We ran rev-vdW-DF2 on the band of the Al-F stretch of F bonded to Al (mixed with the motion of the slab's own bonds; 7 modes per cell) on fluorinated α-Al2O3(0001), with 5.1 terminal F and 5.1 bridging F per nm² (in-plane cell area of 1.4 nm²) and found that its mean internuclear distance r of the bonds taking part in the stretch is 1.643 Å.